Simulation summary

crystal, space group, case, functional, remark, result
anatase (titania), -, "nickel-on-titanium substitution (Ni_Ti), charge +1, spin 1/2, about Cs symmetry, nucleus: Ti with 6 O at 1.93 to 1.98 Å, 5.55 Å from the atom with the most spin", HSE06, "not checked against measurements; a lower, rearranged state exists", nuclear quadrupole coupling constant C_Q of ⁴⁷Ti 8.43 MHz; EFG asymmetry parameter η 0.02
beta-gallia, #12, "gold-on-gallium substitution (Au_Ga), Ga site surrounded by 6 O atoms averaging 2.00 Å away, m_tot(q = -1) = 1 μB, m_tot(q = -2) = 0 μB", DD-r2SCAN, it has rearranged away from the named sites; one vibration describes it poorly; the host also self-traps holes; such values missed their lab check, FWHM at 0 K of the luminescence from hole capture by a centre of charge -2 0.40 eV